{"compound": "IrCoSb2O8", "space_group": "P-1", "method": "TM", "D(E) averaged from about 0.4 eV below to about 0.4 eV above EF [states/eV per atom]": 0.450}
{"compound": "Y-Sc-Al compound YSc3Al4", "space_group": "Im-3m", "method": "HSE", "atomic volume [A^3/atom]": 20.2}
{"compound": "mercury zinc selenide HgZn2Se3", "space_group": "Cc", "system": "Au_Hg, 1 of 6 replaced", "method": "r²SCAN", "substitution energy E_sub [eV]": 1.31}
{"compound": "Ti-Zn-Al compound Ti3ZnAl", "space_group": "Cmcm", "method": "r²SCAN", "length of lattice vector a [Å]": 3.952, "unit-cell parameter b [Å]": 20.48, "unit-cell edge length c [Å]": 3.947, "mass density [g/cm^3]": 4.906, "average distance from each atom to its closest neighbor [Å]": 2.793, "closest atom–atom distance [Å]": 2.793}
{"compound": "Sr-Pt-Zn compound Sr3Pt8Zn", "space_group": "Cm", "system": "neutral V_Pt (site 2 of 4), 36-atom supercell, referenced to the pure elements", "method": "r²SCAN", "energy of formation [eV]": 2.16}
{"compound": "Ga5BN6", "space_group": "P-62m", "method": "rev-vdW-DF2", "atomic volume [A^3/atom]": 12.8}
{"compound": "AlNaP2Se6", "system": "neutral V_Na in a sheet, 40-atom supercell, referenced to the pure elements", "method": "r²SCAN", "energy of formation [eV]": 3.50}
{"compound": "Zn4SnGeO8", "space_group": "C2/m", "method": "DD-RSH-CAM", "calculated largest eigenvalue gap in the neighborhood of the Fermi level [eV]": 4.663, "calculated HOMO-LUMO gap [eV]": 4.663}
{"compound": "NbCrCN", "space_group": "P4/mmm", "system": "P_N, 1 of 8 replaced", "method": "PBEsol+DMFT", "largest lasting magnetic moment of any d shell in the paramagnetic regime [μ_B]": 2.659, "maximum instantaneous local moment of a d shell [μ_B]": 3.031}
{"compound": "Mg-La-Co compound MgLa2Co2", "space_group": "P4/mbm", "method": "HSE", "D(E) averaged from about 0.4 eV below to about 0.4 eV above EF [states/eV per atom]": 0.589}
{"compound": "FeAsO4", "space_group": "P-1", "system": "neutral O vacancy (site 2 of 4), 36-atom cell", "method": "PBEsol+DMFT", "largest lasting magnetic moment of any d shell in the paramagnetic regime [μ_B]": 4.726, "maximum instantaneous local moment of a d shell [μ_B]": 4.752}
{"compound": "Ti-Rh-Cu compound Ti2Rh9Cu", "space_group": "P4/mmm", "method": "GGA-PBEsol", "D(E) averaged from about 0.4 eV below to about 0.4 eV above EF [states/eV per atom]": 0.942}